Computed values

V6Cr5Ir (Immm, no. 71) | r2SCAN | V-3d N(EF) per eV per V atom: 0.63 | Cr-3d N(EF) per eV per Cr atom: 0.38 | Ir-5d N(EF) per eV per Ir atom: 0.12
MgPt5Si (P4/mmm) | r2SCAN | Pt-5d N(EF) per eV per Pt atom: 0.61 | Si-3p N(EF) per eV per Si atom: 0.31
Sc2Pd2Ga (C2/c, no. 15) | r2SCAN | Sc-3d N(EF) per eV per Sc atom: 0.79 | Pd-4d N(EF) per eV per Pd atom: 0.17 | Ga-4s N(EF) per eV per Ga atom: 0.026 | Ga-4p N(EF) per eV per Ga atom: 0.63
La3Ir4Si4 (Immm) | r2SCAN | La-5d N(EF) per eV per La atom: 0.57 | La-4f N(EF) per eV per La atom: 0.087 | Ir-5d N(EF) per eV per Ir atom: 0.36 | Si-3p N(EF) per eV per Si atom: 0.39
AcRhSnO6 (P-31c, no. 163) | r2SCAN | Rh-4d N(EF) per eV per Rh atom: 0.84 | Ac-6d N(EF) per eV per Ac atom: 0.039 | Ac-5f N(EF) per eV per Ac atom: 0.013 | Sn-5s N(EF) per eV per Sn atom: 0.006 | Sn-5p N(EF) per eV per Sn atom: 0.016 | O-2p N(EF) per eV per O atom: 0.12
Mg2IrAu (Fm-3m, no. 225) | r2SCAN | Ir-5d N(EF) per eV per Ir atom: 0.58 | Au-5d N(EF) per eV per Au atom: 0.13
Ti4CNS2 (P-3m1, no. 164) | r2SCAN | Ti-3d N(EF) per eV per Ti atom: 0.75 | C-2p N(EF) per eV per C atom: 0.048 | N-2p N(EF) per eV per N atom: 0.042 | S-3p N(EF) per eV per S atom: 0.071
CaAuGa4 (Cmcm) | r2SCAN | Ca-3d N(EF) per eV per Ca atom: 0.19 | Au-5d N(EF) per eV per Au atom: 0.058 | Ga-4s N(EF) per eV per Ga atom: 0.058 | Ga-4p N(EF) per eV per Ga atom: 0.19
Sc3AuAl3Si2 (P-62m, no. 189) | r2SCAN | Sc-3d N(EF) per eV per Sc atom: 0.95 | Au-5d N(EF) per eV per Au atom: 0.17 | Al-3p N(EF) per eV per Al atom: 0.27 | Si-3p N(EF) per eV per Si atom: 0.21
MnTa3Te8 (R3m, no. 160) | r2SCAN+rVV10 | Mn-3d N(EF) per eV per Mn atom: 0.21 | Ta-5d N(EF) per eV per Ta atom: 1.00 | Te-5s N(EF) per eV per Te atom: 0.008 | Te-5p N(EF) per eV per Te atom: 0.17
Ta2CrPt9 (P4/mmm, no. 123) | r2SCAN | Ta-5d N(EF) per eV per Ta atom: 0.15 | Cr-3d N(EF) per eV per Cr atom: 0.71 | Pt-5d N(EF) per eV per Pt atom: 0.19
ZrTiCu (I4mm) | r2SCAN | Zr-4d N(EF) per eV per Zr atom: 0.46 | Ti-3d N(EF) per eV per Ti atom: 0.53 | Cu-3d N(EF) per eV per Cu atom: 0.068